First-principles data

Mg₃WO₆ in Pc; r2SCAN+U; volume: 10.2 Å^3/atom
NaGdTiMoO6 in P21; r2SCAN+U; calculated E_g^dir: 0.98 eV
SiP₄Se₂ in P1̄, (102̄) face; r2SCAN+rVV10; γ_surf: 0.46 J m-2
La₂MnHfO₆ in P2₁/c; r2SCAN+U; rigidity modulus: 65 GPa; modulus of elasticity: 171 GPa
Y3InN4 in I4/mmm; HSE06 with spin-orbit coupling where it matters, at 300 K; HSE06 hole DOS mass: 1.70 m0
InSbSiO₆ in P312; hybrid DFT (HSE06); calculated band gap: 4.28 eV
Fe₅AlS₈ in F4̄3m; DFT-PBEsol; formation energy from the elements: -0.60 eV/atom
V₂O₅ in Cmm2; r2SCAN+U+rVV10; total magnetic moment per atom: 0.00 μB/atom
LiIrSe₂ in P3̄m1, (101̄3) face; r2SCAN+rVV10; γ_surf: 0.81 J m-2
Ac₄SbS₃ in I4/mmm; DFT (r2SCAN); difference in %R between polarizations (λ = 555 nm): 2 points
ZnAs2 in P41212; r2SCAN+rVV10; theoretical density: 5.18 g/cm^3; energy above the convex hull of competing phases: -68 meV/atom; cohesive energy: 2.80 eV/atom; vs measured: ZnAs2 (monoclinic, P21/c): density 4.94 g/cm³
Cs₂Sn₅Si₃B₁₆N₁₆F₂₄ in P1, gap: HSE06, wavelength: 589, thickness: 500; r2SCAN with independent particles and HSE06's gap; spread of the absorption onset energy E_onset between polarisations: 0.30 eV; absorption coefficient at 589 nm: 0.00 per μm; theoretical maximum solar cell efficiency for a film 500 nm thick: 0.0 %; IPA optical dielectric constant: 2.56; Abbe number: 34.4